Calculated properties

| Crystal | System | Theory | Interatomic distance R(H-Cl) of the incipient bond [angstrom] | H–Cl Mayer bond order (forming bond) |
|---|---|---|---|---|
| WH(O)2Cl + H2 → WH2(O)2 + HCl TS (protolysis, gas phase) | along the singlet reaction coordinate | ωB97X-D3(BJ) | 1.43 | 0.61 |